Computed values

Al1 Cl6 Ni1 (space group C2/m) ((100)-plane biaxial strain: +1.5%) was studied in rev-vdW-DF2, where its density of states within about 0.4 eV of the Fermi level equals 0.359 states/eV per atom, its spin polarisation near the Fermi level equals 82.23 %, its largest spin moment on one atom equals 0.679 μB, its energy relative to the unstrained cell equals 2.120 meV/atom and its mean in-plane stress, positive in tension equals 1.269 GPa.

O12 Re1 U3 (space group Im-3m) ((110)-plane biaxial strain: +1.5%) was studied in r²SCAN (remark: doubtful: the cells may be in different spin or electronic states, so their differences needn't come from the stated change), where its density of states within about 0.4 eV of the Fermi level equals 0.256 states/eV per atom, its spin polarisation near the Fermi level equals 68.10 %, its largest spin moment on one atom equals 0.448 μB and its energy relative to the unstrained cell equals 1.757 meV/atom.

Within r²SCAN-L, Au1 In3 N4 Sr4 (space group I4mm) is found to have a density of states within about 0.4 eV of the Fermi level of 0.384 states/eV per atom.

Within r²SCAN+SOC, ZrRuSi (space group Pnma) (-2.4% uniaxial strain along [001]) is found to have a density of states within about 0.4 eV of the Fermi level of 0.419 states/eV per atom.

Hf1 Se4 V1 (space group P2_1/m) (FM ordering) was studied in MVS, where its density of states within about 0.4 eV of the Fermi level equals 0.403 states/eV per atom, its spin polarisation near the Fermi level equals 73.23 % and its largest spin moment on one atom equals 1.299 μB.

C8 Mo1 Nb4 Si3 (space group P3m1) was studied in SOGGA, where its density of states within about 0.4 eV of the Fermi level equals 0.461 states/eV per atom.

As2 B1 Ga2 N1 (space group P3m1) was studied in r²SCAN+D4, where its density of states within about 0.4 eV of the Fermi level equals 0.066 states/eV per atom.

Within LAK, Ag2 Ca1 Se4 (space group I4_1/a) is found to have a density of states within about 0.4 eV of the Fermi level of 0.237 states/eV per atom.

Ge1 Pb5 Sn6 (space group P3m1) was studied in optB88-vdW, where its density of states within about 0.4 eV of the Fermi level equals 0.254 states/eV per atom.

Al7 Co2 Nb2 Ta1 (space group Cm) (-0.75% axial strain in the [010] direction) was studied in rMS-RPBEl, where its density of states within about 0.4 eV of the Fermi level equals 0.628 states/eV per atom.

CeCoSb2 (space group P4/nmm) (spins 90° spiral) was studied in GGA-PBEsol, where its density of states within about 0.4 eV of the Fermi level equals 1.797 states/eV per atom, its largest spin moment on one atom equals 0.815 μB and its energy relative to the parallel start equals 60.51 meV per Co atom.

Within GGA-PBEsol, Ca4 Ge1 Ni4 Si3 (space group R3) is found to have a density of states within about 0.4 eV of the Fermi level of 0.388 states/eV per atom.

Co1 Ni9 Pt2 (space group P-3m1) was studied in SOGGA11, where its density of states within about 0.4 eV of the Fermi level equals 1.528 states/eV per atom, its spin polarisation near the Fermi level equals -53.37 % and its largest spin moment on one atom equals 1.788 μB.

Within r²SCAN, As3 Ga1 In2 (space group C2/m) (at 4 GPa) is found to have a density of states within about 0.4 eV of the Fermi level of 0.263 states/eV per atom.

Within GGA-PBEsol, Y6In3O2 (space group I4/mmm) (+1.6% biaxial strain in the (001) plane) is found to have a density of states within about 0.4 eV of the Fermi level of 0.525 states/eV per atom, an energy relative to the unstrained cell of 4.513 meV/atom and a mean in-plane stress, positive in tension of 1.957 GPa.

Within rev-vdW-DF2, Mo1 Nb1 S8 W2 (space group P3m1) is found to have a density of states within about 0.4 eV of the Fermi level of 0.201 states/eV per atom.

Within GGA-PBEsol, Mo4 Nb3 Ta3 W4 (space group Cmmm) is found to have a density of states within about 0.4 eV of the Fermi level of 0.622 states/eV per atom.

Within r²SCAN, Co21 Ni1 Pt2 (space group Immm) is found to have a density of states within about 0.4 eV of the Fermi level of 0.863 states/eV per atom, a spin polarisation near the Fermi level of -70.11 % and a largest spin moment on one atom of 2.005 μB.

Within OFR2, Zr3TaGa2C2 (space group P-3m1) is found to have a density of states within about 0.4 eV of the Fermi level of 0.344 states/eV per atom.

Cs1 Te5 U1 Zr1 (space group Pmma) ([001]–[010] shear strain: +0.75%) was studied in GGA-PBEsol, where its density of states within about 0.4 eV of the Fermi level equals 0.885 states/eV per atom, its spin polarisation near the Fermi level equals 69.16 %, its largest spin moment on one atom equals 1.784 μB, its energy relative to the unstrained cell equals 0.059 meV/atom and its shear stress equals 0.076 GPa.

Within r²SCAN+D3(BJ), Nb1 Se6 Te2 V3 (space group P3m1) (remark: doubtful: the cells may be in different spin or electronic states, so their differences needn't come from the stated change) is found to have a density of states within about 0.4 eV of the Fermi level of 0.293 states/eV per atom.

Within GGA-PBEsol, Al8 Ir1 Ni2 Pt1 Rh4 (space group Imm2) (-4.5% strain along [001], no Poisson relaxation) is found to have a density of states within about 0.4 eV of the Fermi level of 0.462 states/eV per atom, an energy relative to the unstrained cell of 31.34 meV/atom and a uniaxial stress, positive in tension of -17.73 GPa.

Within r²SCAN, Au2 Ba3 P4 Zn2 (space group P-3m1) is found to have a density of states within about 0.4 eV of the Fermi level of 0.146 states/eV per atom.

Within r²SCAN, Fe2NiB (space group I-4) is found to have a density of states within about 0.4 eV of the Fermi level of 0.641 states/eV per atom, a spin polarisation near the Fermi level of -50.28 % and a largest spin moment on one atom of 2.751 μB.

Within HSE, Mo1 Se8 Ti2 Zr1 (space group P2/m) is found to have a density of states within about 0.4 eV of the Fermi level of 0.169 states/eV per atom, a spin polarisation near the Fermi level of 46.79 % and a largest spin moment on one atom of 1.717 μB.

Within BEEF-vdW, Ga1 In2 Sb3 (space group C2/m) (Immm ordering) is found to have a density of states within about 0.4 eV of the Fermi level of 0.590 states/eV per atom.

Within SOGGA11, Ag2 Au8 Ga1 In1 (space group P2/m) is found to have a density of states within about 0.4 eV of the Fermi level of 0.294 states/eV per atom.

N2 Pb1 Ti4 (space group Cmcm) was studied in mTASK, where its density of states within about 0.4 eV of the Fermi level equals 0.452 states/eV per atom.

Co8 Nb2 Ta1 W1 (space group P3m1) was studied in r²SCAN, where its density of states within about 0.4 eV of the Fermi level equals 1.404 states/eV per atom, its shear modulus (Hill average) equals 114.5 GPa, its Young's modulus (Hill average) equals 301.3 GPa, its elastic constant C11 equals 470.7 GPa, its elastic constant C12 equals 186.0 GPa and its elastic constant C13 equals 168.4 GPa.

Cu1 La2 O4 (space group Cmce) (+1.5% axial strain in the [010] direction) was studied in r²SCAN, where its density of states within about 0.4 eV of the Fermi level equals 0.136 states/eV per atom, its energy relative to the unstrained cell equals 1.687 meV/atom and its uniaxial stress, positive in tension equals 2.812 GPa.

Within rMS-RPBEl, PdNi6Au3Sn2 (space group P-3m1) is found to have a density of states within about 0.4 eV of the Fermi level of 0.719 states/eV per atom.

TaW3S5Te3 (space group P3m1) (-1.5% biaxial strain in the (0001) plane) was studied in r²SCAN+D3(BJ), where its density of states within about 0.4 eV of the Fermi level equals 0.215 states/eV per atom, its energy relative to the unstrained cell equals 7.242 meV/atom and its mean in-plane stress, positive in tension equals -3.769 GPa.